Calculated properties

MgAg3Sn (space group Cmcm) | r²SCAN | ρ: 8.19 g/cm³ | decomposition energy (negative if stable): 44 meV per atom | E_coh: 2.78 eV per atom | DOS at EF: 0.27 per eV per atom
SrRh2Sb2 (space group P4/nmm) | r2SCAN+rVV10 | ρ: 8.17 g/cm³ | decomposition energy (negative if stable): -16 meV per atom | E_coh: 4.62 eV per atom | DOS at EF: 0.49 per eV per atom
scandium tellurate (space group P321) | r2SCAN+rVV10 | ρ: 4.92 g/cm³ | decomposition energy (negative if stable): -72 meV per atom | E_coh: 5.88 eV per atom
HfTa4Mo5 (space group P4/mmm) | r²SCAN | ρ: 13.56 g/cm³ | decomposition energy (negative if stable): 41 meV per atom | E_coh: 6.78 eV per atom | DOS at EF: 0.88 per eV per atom
CrTi15N16 (space group Im-3m) | r²SCAN | ρ: 5.46 g/cm³ | decomposition energy (negative if stable): 10 meV per atom | E_coh: 6.56 eV per atom | DOS at EF: 0.36 per eV per atom
LiLaBi3 (space group Pbcm) | r2SCAN+rVV10 | ρ: 8.80 g/cm³ | decomposition energy (negative if stable): 31 meV per atom | E_coh: 3.39 eV per atom | DOS at EF: 0.29 per eV per atom
PbMn2F6 (space group P-31m) | r2SCAN+U | ρ: 5.12 g/cm³ | decomposition energy (negative if stable): 27 meV per atom
Pd21Pb2P6 (space group Fm-3m) | r²SCAN | ρ: 10.60 g/cm³ | decomposition energy (negative if stable): -19 meV per atom | E_coh: 4.36 eV per atom | DOS at EF: 0.22 per eV per atom
Cu63In (space group Fm-3m), no spin | r²SCAN | ρ: 9.21 g/cm³ | E_coh: 3.87 eV per atom | DOS at EF: 0.277 per eV per atom
V2PtC (space group P63/mmc) | r²SCAN | ρ: 10.96 g/cm³ | E_coh: 6.30 eV per atom | DOS at EF: 0.564 per eV per atom
Cu16Mg7Sn8ReTe32 (space group I-42m) | r2SCAN+rVV10 | ρ: 5.66 g/cm³ | decomposition energy (negative if stable): 71 meV per atom | E_coh: 3.33 eV per atom | DOS at EF: 0.13 per eV per atom
DyFe2SiC (space group Cmcm) | r²SCAN | ρ: 7.73 g/cm³ | decomposition energy (negative if stable): -17 meV per atom | DOS at EF: 0.35 per eV per atom